Computed values

Calculations on hexagonal Ni5Ir in #189 (at 16 GPa) with PBEsol+DMFT yield a largest lasting magnetic moment of any d shell in the paramagnetic regime of 0.245 Bohr magnetons, a max. d-shell μ_inst of 1.052 Bohr magnetons and a quasi-particle mass in units of the bare band mass of 1.644.
With rVV10, we obtain for CCl3F in Pnma a computed E_gap of 4.52 eV.